Simulation summary

crystal	symmetry	case	theory	remark	surface energy σ [J/m^2]
(10-10) B6MgSc2 surface	P6/mmm	film thickness 9.3 Å	r2SCAN	-	2.95
(110) PtSi2 surface	Pnnm	film thickness 12.3 Å	HSE06	doubtful: it includes the strain energy of another functional's geometry	1.41